Simulation summary

| crystal | space group | method | ion-clamped dielectric constant from the HSE06 hybrid functional |
|---|---|---|---|
| Rb2GeF6 | P-3m1 | HSE06, on the structure from r2SCAN | 2.04 |
| NaLiUO4 | Pnma, no. 62 | HSE06, on the structure from r2SCAN | 3.63 |
| Tl3BO3 | P6_3/m, no. 176 | HSE06, on the structure from r2SCAN | 5.19 |
| KBO2 | R-3c | HSE06, on the structure from r2SCAN+rVV10 | 2.30 |